Computed values

Compound & Symmetry & Case & Theory & Remark & Result \\
\hline
reaction Rh(EtCp)(chd)* → Rh(cyclo[CH2CHCHCHCHCH])(EtCp)* + H* on Rh(211) precovered with 7.9 O per nm² & - & 1.78 nm² cell, chd: 1,3-cyclohexadiene & rev-vdW-DF2 & this method missed its lab check on clean surfaces' barriers; the layer rearranges into a higher form than its reference, and a lower one may exist; an adsorbate's ring lies on the surface, and has nearly left its metal & E$_a$ from the adsorbed reactant 1.11 eV \\
β-Ga$_2$O$_3$ & - & Li–Si complex (Li$_{\mathrm{Ga}}$–Si$_{\mathrm{Ga}}$), charge 0, spin 1/2, on the Ga site with 4 O at a mean 1.84 Å and the Ga site with 4 O at a mean 1.84 Å, about C1 symmetry, nucleus: Ga with 6 O at 1.93 to 2.08 Å, 2.01 Å from the atom with the most spin & HSE06 & the isotropic part lacks core polarization & ⁶⁹Ga isotropic hyperfine coupling -58.3 MHz; anisotropic part (A∥ − a$_{iso}$)/2 of the ⁶⁹Ga hyperfine interaction -0.53 MHz \\
OH-terminated amorphous InGaZnO$_4$ (6.9 OH nm⁻²) & - & band of the Al-C stretch of CH3 bonded to Al (mixed with the skeletal bend at Al bonded to C and three O; rock of CH3 bonded to Al; one mode per cell) at the reacting site before the step O-AlMe(OiPr)* + H2O → O-Al(OH)(OiPr)* + CH4 (earlier: AlMe2(OiPr) monomer binds at O-H and loses Me as CH4), 1.2 nm² surface cell & r²SCAN+rVV10 & such values missed their lab check in r2SCAN+rVV10; one small patch, and a learned potential made the glass & harmonic vibrational frequency 687 cm-1; ω$_{harm}$ (D in place of H) 644 cm-1 \\
gaseous ZrCpBr3 & - & name: tribromo(cyclopentadienyl)zirconium & G0W0@ωB97X-D3(BJ)//ωB97X-D3(BJ) & not checked against measurements & BE of occupied level 1 (levels counted from the highest, degeneracies grouped) 9.6 eV; BE of occupied level 2 (levels counted from the highest, degeneracies grouped) 10.2 eV; BE of occupied level 3 (levels counted from the highest, degeneracies grouped) 10.9 eV; BE of occupied level 4 (levels counted from the highest, degeneracies grouped) 11.1 eV; BE of occupied level 5 (levels counted from the highest, degeneracies grouped) 11.3 eV; BE of occupied level 6 (levels counted from the highest, degeneracies grouped) 11.6 eV \\
HfZrO4 & Pc & Al on Hf's site next to interstitial H, polar orthorhombic phase, Hf and Zr in alternate (001) planes, charge -1, spin 1/2, about C1 symmetry, nucleus: H with 1 O at 0.98 Å and 1 Zr at 2.46 Å, part of the defect, 3.0 Å from the atom with the most spin & DD-PBE0 on HSE06 geometries & this charge is never the stable one & ¹H isotropic hyperfine coupling constant 3.90 MHz; ¹H anisotropic hyperfine constant b (A∥ = a + 2b) 1.62 MHz; atomic spin population (Voronoi partitioning) 0.003 electrons \\
initially bare α-quartz SiO2(0001), closed by siloxane bridges, after adsorbing 2.8 HCl per nm² & - & 1.44 nm² cell & HSE06//r²SCAN+rVV10 & a rebuilt layer, which a real surface needn't reach & local LUMO energy in the slab's upper half (vacuum level as zero) -1.79 eV \\
baddeleyite-type HfO$_2$ & - & Nb–S complex (Nb$_{\mathrm{Hf}}$–S$_{\mathrm{O}}$), O site (3 × Hf, 2.04–2.14 Å), q = +1 & r2SCAN & - & Bader effective charge of an individual O atom at a distance of 3.1 Å from the defect center -1.29 e; Bader effective charge of an individual Hf atom at a distance of 3.3 Å from the defect center 2.66 e; Bader effective charge of an individual Hf atom at a distance of 3.4 Å from the defect center 2.56 e; average net Bader charge of 3 oxygen atoms at a distance of 3.4 Å from the defect centre -1.35 e; average net Bader charge of 2 oxygen atoms at a distance of 3.8 Å from the defect centre -1.29 e; Bader effective charge of an individual Hf atom at a distance of 4.3 Å from the defect center 2.66 e \\
A-La$_2$O$_3$ & - & Hf–O complex (Hf$_{\mathrm{La}}$–O$_{\mathrm{i}}$), charge +2, spin 1/2, about C1 symmetry, nucleus: O with 1 Hf at 2.05 Å and 3 La at 2.43 to 3.03 Å, 2.43 Å from the atom with the most spin & HSE06 & - & l = 1 component of the spin population in the atom's PAW sphere 0.222 electrons \\
Bi$_3$SbTe$_6$ & R$\bar{3}$m & Pd interstitial (Pd$_{\mathrm{i}}$), atomically ordered alloy & DD-RSH-CAM & a lower state may be missing; a further charge may be stable; this method missed its lab check & only stable charge state q 0.00 e \\
a free-standing (-111) film of 6 cation layers cut from monoclinic (P21/c) ZrO2 & - & bare, doped with 1 Y for Zr and 1 interstitial H per 44 Å² cell, dopants in the outermost cation layer & r²SCAN+rVV10 & not checked against measurements & average ECN of Y 5.8; average length of the bonds formed by yttrium 2.277 angstrom; mean net atomic charge of Y from Bader analysis 2.24 e; minimum Y–H distance 3.43 angstrom; mean per-bond change in bond vector at large distances from the dopants 0.00 angstrom \\
the reaction SiCl2N(CH3)2* → N(CH3)2* + SiCl2* on Si-terminated Mo5Si3(110) & - & - & optB88-vdW//rev-vdW-DF2 & not checked against measurements & reaction energy at infinite separation of the adsorbed species -0.49 eV \\
gas-phase reaction Ta(CH$_3$O)$_2$I$_3$ + CH$_3$OH → Ta(CH$_3$O)$_3$I$_2$ + HI & - & - & transition-state theory with Eckart tunneling on ωB97M-V//ωB97X-D3(BJ) & this method missed its lab check on rates; overstated, as the saddle lies below the reactants & high-pressure-limit log₁₀(reaction efficiency per collision) at 100 °C -5.1; high-pressure-limit log₁₀(reaction efficiency per collision) at 200 °C -5.2; high-pressure-limit log₁₀(reaction efficiency per collision) at 300 °C -5.3; high-pressure-limit log₁₀(reaction efficiency per collision) at 400 °C -5.3 \\
zinc-blende SiGe & F-43m & Cr on Si's site, an ordered alloy, charge 0, spin 1, about Td symmetry, nucleus: Cr with 4 Ge at 2.48 Å, part of the defect and with the most spin & DD-PBE0 on HSE06 geometries & not checked against measurements; may be spin-contaminated & ⁵³Cr quadrupole coupling constant 0.00 MHz \\
aqueous cleavage of the Si-N bond of Si(OSi(OH)3)(OH)2-NHSiH3 (a cluster model of nitride with silica on it) by HF2⁻ with NH4⁺ & - & associative mechanism, 3 additional explicit waters, preformed etchant complex at 1 mol/L & ωB97M-V/SMD//B3LYP-D4 & this method missed its lab check; ωB97M-V's Si-N barriers are far below those from measured etch rates & gas-phase electronic term ΔE‡_gas of the Gibbs energy of activation at 25 °C -46.1 kJ mol⁻¹; solvation contribution to the Gibbs free energy of activation (implicit solvent, 25 °C) -1.8 kJ mol⁻¹; zero-point energy contribution to the Gibbs free energy of activation at 25 °C 25.7 kJ mol⁻¹; thermal enthalpy correction to ΔG‡ (excluding ZPE) at 25 °C -7.7 kJ mol⁻¹; −TΔS‡ at 25 °C 72.9 kJ mol⁻¹ \\
reaction chd* → cyclo[CH$_2$CHCHCHCHCH]* + H* on Mo(110) precovered with 10.7 O per nm² & - & 1.12 nm² cell, chd: 1,3-cyclohexadiene & rev-vdW-DF2 & this method missed its lab check on clean surfaces' barriers; the layer has a lower arrangement that the search missed; the layer rearranges into a higher form than its reference, and a lower one may exist; any barrier to entering the layer is left out & energy of the activated complex relative to the reactant in the gas phase -1.77 eV \\
gaseous SiH2 & - & name: silylene & binary-encounter-Bethe (BEB) theory on G0W0 levels//ωB97X-D3(BJ) & not checked against measurements & ⟨σ$_{ion}$ v⟩ for Maxwellian electrons at kT_e = 2 eV 2.9e-16 m³/s; ⟨σ$_{ion}$ v⟩ for Maxwellian electrons at kT_e = 3 eV 2e-15 m³/s; ⟨σ$_{ion}$ v⟩ for Maxwellian electrons at kT_e = 5 eV 1.1e-14 m³/s; ⟨σ$_{ion}$ v⟩ for Maxwellian electrons at kT_e = 10 eV 4.6e-14 m³/s \\